Calculated properties

Crystal  Case  Functional  Remark  Result
elementary step CH₃CH₂I* ⟶ C₂H₅* + I* on a Ru(0001) surface precovered with hexafluoroacetylacetonate at 1.3 nm⁻²  1.59 nm² cell, hfac: hexafluoroacetylacetonate  harmonic transition-state theory on RPBE//rev-vdW-DF2  any barrier to entering the layer is left out; further bonds break past the saddle  log10 γ (reaction probability per gas-phase collision with the surface, no blocking by the layer, 300 °C) -0.6
MoO₂Cl₂(ads) → MoOCl₂(ads) + O(ads) on Mo(321) at an Al precoverage of 5.4 nm⁻²  surface cell area 1.11 nm²  harmonic transition-state theory on optB88-vdW//rev-vdW-DF2  the same calculation in rev-vdW-DF2 missed its lab check on clean surfaces' barriers; may be too fast, as any rise to the separated fragments isn't counted  log10 of the reactive sticking coefficient at 300 °C 0.0